compound, symmetry, system, theory, result
cubic Zr3WN6, Ia-3, (332) surface, r²SCAN, surface energy 1.33 J/m2
monoclinic sodium orthoantimonate, P2/c, -, r²SCAN, electronic permittivity by r2SCAN 3.01